{"formula": "Y6C3S2", "sg": "C2/m", "xc": "DFT-r2SCAN", "calculated VBM–CBM gap [eV]": 0.00}
{"formula": "NaTlMgCl6", "sg": "No. 163", "xc": "DFT-HSE06", "calculated VBM–CBM gap [eV]": 3.74}
{"formula": "RbSb2", "sg": "No. 12", "xc": "r²SCAN+rVV10", "calculated VBM–CBM gap [eV]": 0.62}
{"formula": "chalcopyrite MgSiN2", "lab value": "MgSiN2 (Pna21): band gap = 5.6 eV (X-ray emission and absorption)", "xc": "GW (G0W0 from r²SCAN)", "calculated VBM–CBM gap [eV]": 5.52}